Within r2SCAN, a BaAuSi(110) slab in P2₁3, #198 is found to have an E_surf of 0.7 J/m². trirutile V₂WO₆ was studied in r2SCAN+U, where its E_f equals -2.4 eV per atom. Within optB86b-vdW, Ge2Se in Cmcm is found to have a depth of the highest occupied state below the vacuum level in an isolated layer of 4.93 eV, a vacuum level difference across the freestanding monolayer of 0.00 eV, a theoretical band gap increase from bulk to freestanding monolayer of 0.00 eV, a 2D magnetization M_2D of a freestanding layer of 0 μB per nm² and a layer exfoliation energy of 24.7 meV/Å^2. MgZn₂Te₃ in Cc, #9 was studied in r2SCAN, where its density equals 4.92 g/cm3, its energy relative to the most stable decomposition products equals 13 meV atom⁻¹ and its crystal binding energy relative to isolated atoms equals 2.63 eV per atom. MnCo₃Ge₂ in P3̄m1, #164 was studied in r2SCAN, where its K_0 equals 193 GPa. LiGeTe₂ in P1̄, #2 was studied in r2SCAN, where its average volume per atom equals 29 Å3/atom. Within r2SCAN+rVV10, a PbZrS₃(001) slab in Pnma, #62 is found to have an E_surf of 0.3 J/m². Within r2SCAN, a Na₅Au₁₀Ga₁₆(101̄1) slab in P6₃/m, #176 is found to have an E_surf of 0.7 J/m². Within Boltzmann equation in the hybrid HSE06, BaCu2O2 in I41/amd (temperature: 300) is found to have a direction-averaged lattice thermal conductivity κ_lat at 300 K from the HSE06 phonon BTE of 2.46 W/m·K, a smallest principal value of the HSE06 BTE lattice thermal conductivity tensor at 300 K of 1.81 W/m·K, a κ_ph anisotropy ratio (max/min, 300 K, HSE06-BTE) of 1.54, an average phonon broadening relative to mode frequency at 300 K from the BTE with the HSE06 hybrid functional of 4.96 % and a coherence fraction κ_C/κ_L at 300 K (HSE06, BTE) of 13.10 %. In₄Sb₂Se₉ in P3̄c1, #165 was studied in r2SCAN's bands fitted to HSE06's (with spin-orbit coupling), where its E_g used (HSE06+SOC) equals 0.76 eV. Zn2Pt3O8 in C2/m was studied in r2SCAN+U, where its E_f equals -1.0 eV per atom. Within r2SCAN, Na₃GeTaSi₃O₁₂ in Cc, #9 is found to have an average volume per atom of 12 Å3/atom.